- a-HfO2 slab with 6.7 surface OH per nm², reaction O-H* + Hf(MeCp)2Me2 → O-Hf(MeCp)2Me* + CH4 (Hf(MeCp)2Me2 = dimethylbis(methylcyclopentadienyl)hafnium) at a full inhibitor layer of acetylacetone (enol) (bound by Hacac + OH* → C5H7O2* + H2O; 3.3 per nm²), 1.19 nm² cell, gas at 10 Pa: transition-state theory on rev-vdW-DF2//r2SCAN+rVV10 (remark: not checked against measurements; from a constrained structure, not a true saddle; one patch of a glass that a learned potential made; with estimated vibrations) log10 of the first-order rate constant for reaction of the adsorbed species, in s⁻¹, at 250 °C -24.2
- bare TiN(100), reaction Mo(CO)6 → Mo(CO)5* + CO* at a full inhibitor layer of methanesulfonic acid (bound by MeSO3H → CH3SO3* + ½ H2; 5.6 per nm²), less one molecule per cell,, 1.78 nm² cell, gas at 10 Pa: transition-state theory on optB88-vdW//r2SCAN+rVV10 (remark: not checked against measurements; a surface atom is drawn up, over an unknown barrier; from a constrained structure, not a true saddle; its electronic state is in doubt; with estimated vibrations) log10 of the first-order rate constant for reaction of the adsorbed species, in s⁻¹, at 250 °C -30.5
- Cu2O(100) with 5.6 bridging OH per nm² (a model of copper's native oxide), carrying the product of Ru(cymene)(chd) → C16H21Ru* + H* (by C-H scission, and then H2O leaves to the gas, taking the surface's OH with it), reaction Ru(cymene)(C6H7)* + H2 → RuH(C6H7)(cymene·H)*, 1.43 nm² cell, gas at 10 Pa: transition-state theory on optB88-vdW//r2SCAN+rVV10 (remark: not checked against measurements; a lower path may exist; the precursor's own reaction is doubtful; with estimated vibrations) log10 of the first-order rate constant for reaction of the adsorbed species, in s⁻¹, at 250 °C -2.3
- (0001)-oriented hexagonal La2O3 with a hydroxyl-terminated surface carrying 10.0 OH sites per nm², reaction HfCl4 → HfCl3* + Cl* at a full inhibitor layer of butanethiol (bound by BuSH + OH* → C4H9S* + H2O; 5.8 per nm²), less one molecule per cell,, 1.20 nm² cell, gas at 10 Pa: transition-state theory on rev-vdW-DF2//r2SCAN+rVV10 (remark: not checked against measurements; from a constrained structure, not a true saddle; other bonds change too; the inhibitors move aside, over an unknown barrier; the slab has a lower form; the surface has many forms, and lower ones may exist; the top may be a constrained point on the way into the layer; with estimated vibrations) log10 of the first-order rate constant for reaction of the adsorbed species, in s⁻¹, at 250 °C 4.0
- uncovered cubic TaN(100) in a distorted form, reaction SiMe2(NMe2)2 → C6H17N2Si* + H* (by C-H scission, with the H going to the surface's N; SiMe2(NMe2)2 = bis(dimethylamino)dimethylsilane), 1.54 nm² cell, gas at 10 Pa: transition-state theory on rev-vdW-DF2//r2SCAN+rVV10 (remark: this method missed its lab check on sticking probabilities; a structure isn't fully relaxed; its electronic state is in doubt; the ideal slab's distortion is peculiar to this cell; with estimated vibrations) log10 of the first-order rate constant for reaction of the adsorbed species, in s⁻¹, at 250 °C 5.9
- α-cristobalite SiO2(101) with 4.9 NH2 per nm², reaction N-H* + HfCp(NMe2)3 → N-Hf(NMe2)3* + CpH (HfCp(NMe2)3 = (cyclopentadienyl)tris(dimethylamido)hafnium), 1.63 nm² cell, gas at 10 Pa: transition-state theory on HSE06-D3(BJ)//r2SCAN+rVV10 (remark: r2SCAN+rVV10 missed its lab check on sticking probabilities; a higher saddle may lie on the way; a lower path may exist; the slab has a lower form; the surface is metastable, as it has a lower form; with estimated vibrations) log10 of the first-order rate constant for reaction of the adsorbed species, in s⁻¹, at 250 °C -5.0
- clean tungsten (110) surface, reaction [C4H9S]* + Mo(MeCp)(CO)2(NO) → MeCp* + [C4H9S]Mo(CO)2(NO) (Mo(MeCp)(CO)2(NO) = dicarbonyl(methylcyclopentadienyl)(nitrosyl)molybdenum) at a full inhibitor layer of butanethiol (bound by BuSH → C4H9S* + ½ H2; 6.1 per nm²), 1.48 nm² cell, gas at 10 Pa: transition-state theory on rev-vdW-DF2//r2SCAN+rVV10 (remark: not checked against measurements; a structure isn't fully relaxed; an inhibitor lifts off the surface, over an unknown barrier; from a constrained structure, not a true saddle; includes a rearrangement of the surface; other bonds change too; the top may be a constrained point on the way into the layer; with estimated vibrations) log10 of the first-order rate constant for reaction of the adsorbed species, in s⁻¹, at 250 °C -39.6
- clean copper (111) surface, reaction Ru(EtCp)2 → Ru(EtCp)* + EtCp* (Ru(EtCp)2 = bis(ethylcyclopentadienyl)ruthenium) at a full inhibitor layer of butylsilane (bound by SiH3(nBu) → SiC4H11* + ½ H2; 6.1 per nm²), 1.48 nm² cell, gas at 10 Pa: transition-state theory on rev-vdW-DF2//r2SCAN+rVV10 (remark: not checked against measurements; a surface atom is drawn up, over an unknown barrier; from a constrained structure, not a true saddle; its electronic state is in doubt; with estimated vibrations) log10 of the first-order rate constant for reaction of the adsorbed species, in s⁻¹, at 250 °C -35.6
- disordered RuO2/Ru(0001) with 3.8 OH nm⁻², a stand-in for ruthenium's native oxide, reaction HfCp(OMe)3 → Hf(OMe)3* + C5H5* (HfCp(OMe)3 = (cyclopentadienyl)trimethoxohafnium), 1.57 nm² cell, gas at 10 Pa: transition-state theory on rev-vdW-DF2//r2SCAN+rVV10 (remark: this method missed its lab check on sticking probabilities; a lower path may exist; includes a change of the surface's moments; includes a rearrangement of the surface; its electronic state is in doubt; one patch of a glass that a learned potential made; with estimated vibrations) log10 of the first-order rate constant for reaction of the adsorbed species, in s⁻¹, at 250 °C -2.1
- amorphous Al2O3 with 7.2 OH per nm², reaction Ru(dmpd)2 → Ru(dmpd)* + dmpd* (Ru(dmpd)2 = bis(2,4-dimethylpentadienyl)ruthenium), 2.22 nm² cell, gas at 10 Pa: transition-state theory on optB88-vdW//r2SCAN+rVV10 (remark: r2SCAN+rVV10 missed its lab check on sticking probabilities; a higher saddle may lie on the way; an approximate top, which may be no true saddle; one patch of a glass that a learned potential made; other bonds change too; the slab has a lower form; with estimated vibrations) log10 of the first-order rate constant for reaction of the adsorbed species, in s⁻¹, at 250 °C -14.6
- Ru(0001)-(1×1)-H with H in fcc sites, reaction Hf(NEtMe)4 → Hf(NEtMe)3* + NEtMe* (Hf(NEtMe)4 = tetrakis(ethylmethylamido)hafnium), 1.01 nm² cell, gas at 10 Pa: transition-state theory on rev-vdW-DF2//r2SCAN+rVV10 (remark: this method missed its lab check on sticking probabilities; a lower path may exist; another reaction may be faster; crowded by its periodic images; with estimated vibrations) log10 of the first-order rate constant for reaction of the adsorbed species, in s⁻¹, at 250 °C -3.6
- 0.50 ML O/Mo(110) in the (2×1) phase (3-fold hollow sites), reaction [C6H5N]H* + Ru(EtCp)2 → [C6H5N]Ru(EtCp)* + EtCpH (Ru(EtCp)2 = bis(ethylcyclopentadienyl)ruthenium) at a full inhibitor layer of aniline (bound by aniline → C6H6N* + ½ H2; 3.9 per nm²), less one molecule per cell,, 1.82 nm² cell, gas at 10 Pa: transition-state theory on optB88-vdW//r2SCAN+rVV10 (remark: not checked against measurements; from a constrained structure, not a true saddle; with estimated vibrations) log10 of the first-order rate constant for reaction of the adsorbed species, in s⁻¹, at 250 °C -29.8